Calculated properties

crystal	space group	functional	remark	result
Si5Ge7	No. 8	GFN1-xTB (tight binding)	-	G_Hill 38.63 GPa; E_VRH 99.26 GPa
CSi3O8	No. 65	PBEsol	-	transverse acoustic velocity vT in polycrystalline form 5.513 km/s; θD^el 934.6 K
BaSrCoNiO5	No. 47	LDA	-	net magnetic moment μ 0.41 μ_B/atom
HfSiC2	R3m	PET-MAD-S 1.6 (machine-learned potential)	doubtful: the cell is unstable against strain in DFT	second-order elastic constant C44 29.87 GPa; VRH Poisson's ratio 0.328; longitudinal acoustic velocity (polycrystalline average) 5.747 km/s; transverse acoustic velocity vT in polycrystalline form 2.909 km/s; θD^el 411.9 K